PBEsol run on ordered Sc0.75Al0.25N (space group R-3m) finished: a = 3.100 Å, c-axis lattice parameter = 30.21 Å, D_calc = 4.317 g/cc, average nearest-neighbor distance = 2.176 Å, mean nearest-neighbour (NN) distance of aluminum for a coordination number of 6 = 2.113 Å